Computed values

ZrO2(001) [P42/nmc] with a Fe2B(001) [I4/mcm] overlayer was studied in r2SCAN+rVV10 (remark: this method failed a lab check: work of separation), where its work of interfacial separation equals 1.46 J m⁻².

Within r2SCAN+rVV10, Cu3VSe4(100) [P-43m] with a BeSe(100) [F-43m] overlayer is found to have a closest atomic contact across the interface of 2.30 Å.

Within r2SCAN+rVV10, Mo(110) on TaN(10−11) (ε-TaN type) is found to have a work of separation (WoS) of 4.10 J m⁻², a work of adhesion (limited to the metal's work of cohesion) of 4.10 J m⁻², a contact angle θ of 77.6 ° and an interfacial separation of 1.49 Å.

Within r2SCAN+rVV10, AlGaN2(100) [Pmc21] [wurtzite (11-20)] with a ScPt3(111) [Pm-3m] overlayer (remark: this method failed a lab check: work of separation) is found to have a work of interfacial separation of 2.51 J m⁻².

Within r2SCAN+rVV10 with HSE06 band edges, P21/m HfTe3(001) on Imma Zn2SnO4(001) [spinel (100)] (remark: this method failed a lab check: a barrier's change between two metals on one substrate) is found to have an electron injection barrier of 1.29 eV and a hole injection barrier of 1.52 eV.

AlF3(01-12) [R-3c] with a Cu(110) [Fm-3m] overlayer was studied in r2SCAN+rVV10, where its closest atomic contact across the interface equals 2.04 Å and its interface dipole equals -0.242 eV.

the SnSe monolayer/Sb(01-12) interface was studied in r2SCAN+rVV10 with HSE06 band edges (remark: this method failed a lab check: a barrier's change between two contacts, against spectra), where its electron injection barrier equals 0.849 eV and its hole injection barrier equals 0.696 eV.

Pt3Si(11-1) [C2/m] with a Pt(111) [Fm-3m] overlayer was studied in r2SCAN+rVV10, where its work of interfacial separation equals 3.77 J m⁻², its closest atomic contact across the interface equals 2.48 Å and its work function of Pt minus that of Pt3Si equals 0.485 eV.

Fm-3m Pt(110) on Fm-3m Na2S(110), fit 3 was studied in r2SCAN+rVV10 (remark: this method failed a lab check: work of separation), where its work of interfacial separation equals 1.55 J m⁻².

Within r2SCAN+rVV10 with HSE06 band edges, monolayer MoSi2N4 on Tl(0001) (remark: this method failed a lab check: a barrier's change between two contacts, against spectra) is found to have an electron injection barrier of 0.0604 eV and a hole injection barrier of 2.32 eV.

Within r2SCAN+rVV10, P-6m2 LiPd(10-10) on Ibam Ba2ZnAs2(110) (remark: this method failed a lab check: work of separation) is found to have a work of interfacial separation of 1.30 J m⁻².

R32 Ga7Te10(01-12) on P3121 AlAsO4(01-12) was studied in r2SCAN+rVV10 with HSE06 band edges, where its hole barrier from Ga7Te10 into AlAsO4 equals 4.44 eV and its electron barrier from AlAsO4 into Ga7Te10 equals -0.306 eV.

InGaAs2(100) [P-4m2] [zincblende (110)] with a MgGeAs2(001) [I-42d] overlayer, lattice match 2 was studied in r2SCAN+rVV10, where its work of interfacial separation equals 1.23 J m⁻², its closest atomic contact across the interface equals 2.46 Å and its interface dipole equals 0.0675 eV.

Within r2SCAN+rVV10, NaMgF3(010) [Pnma] with a ZrTe3(10-1) [P21/m] overlayer (remark: this method failed a lab check: work of separation) is found to have a work of interfacial separation of 0.299 J m⁻².

Within r2SCAN+rVV10 with HSE06 band edges, MoTe2 on MoS2 (remark: this method failed a lab check: barrier for holes) is found to have a hole barrier from MoS2 into MoTe2 of -1.09 eV.

Within r2SCAN with HSE06 band edges, Al3W on amorphous ZrO2 (remark: a learned potential made the glass; doubtful) is found to have a hole injection barrier of 4.24 eV.